Calculated properties

cotunnite-type titanium(IV) oxide, spin-unpolarized / r2SCAN+U / formation energy per atom: -3.03 eV atom⁻¹; vs measured: TiO2 (phase not stated): formation enthalpy = -224.6 kcal/mol
Ba$_{3}$Gd$_{2}$Co$_{2}$O$_{10}$ (P321) / DFT (r2SCAN) / formation energy per atom: -2.52 eV atom⁻¹
KGe$_{3}$AsS$_{5}$ (P1) / r2SCAN+rVV10 / mass density: 3.38 g/cm3 / cohesive energy E$_{c}$: 3.67 eV atom⁻¹
Gd$_{2}$B$_{3}$C$_{2}$ (Cmmm) / DFT (r2SCAN) / rigidity modulus: 66 GPa / modulus of elasticity: 172 GPa